With PBE, we obtain for ordered Ru2Si0.5Ge0.5 (space group P-6m2, hexagonal) a lattice constant a of 4.254 Å, a lattice constant c of 5.300 Å, a density of 10.09 g/cm³ and a mean distance to the nearest neighbour of 2.507 Å.